DFT results

Crystal  Theory  Remark  Si-Br distance in the transition state (breaking bond) [Å]  Magnitude of the transition state's imaginary frequency (rigid slab) [cm-1]  Net Bader charge on the adsorbate in the transition state [e]  Zero-point correction to the forward barrier [eV]
SiBr₃* → SiBr₂* + Br* on the Sc/Si-terminated ScSi(010) surface (lattice constants c < a < b)  rev-vdW-DF2  further bonds break past the saddle  2.82  53  -1.27  -0.01